Calculated properties

A Ga atom (bonded to 4 O; 3.93 Å from the defect) at an O vacancy holding two H (charge 0; as two H on metals; the missing O was bonded to 1 In, 1 Ga and 1 Zn; nearest metals Ga at 1.9 Å, Zn at 2.3 Å, In at 2.5 Å, Ga at 2.8 Å and Ga at 3.1 Å) in amorphous form of InGaZnO4 was studied in HSE06 on r2SCAN geometries (remark: such values missed their lab check; a learned potential made the glass; includes a lasting rearrangement of the glass), where its quadrupole coupling C_Q of ⁷¹Ga equals -18.7 MHz.